compound  system  method  result
[Ga(C5H7O2)(OH)(H2O)3]⁺(aq)  octahedral, singlet, ligand bound by 2 carbonyl O; ligand, in any protonation state: acetylacetonate  B3LYP-D4/C-PCM with no outer waters  shortest bond length from Ga to the ligand's carbonyl O 1.946 Å; longest bond length from Ga to the ligand's carbonyl O 1.958 Å; gallium–hydroxide bond length 1.858 angstrom; distance from Ga to the nearest coordinated water oxygen 2.087 angstrom; longest Ga–OH2 bond length 2.104 angstrom
[Ga(C5HF6O2)(H2O)4]2+ cation in aqueous media  octahedral, singlet, ligand bound by 2 carbonyl O; ligand, in any protonation state: hexafluoroacetylacetonate  B3LYP-D4/C-PCM with no outer waters  shortest bond length from Ga to the ligand's carbonyl O 1.961 Å; longest bond length from Ga to the ligand's carbonyl O 1.966 Å; distance from Ga to the nearest coordinated water oxygen 1.991 angstrom; longest Ga–OH2 bond length 2.011 angstrom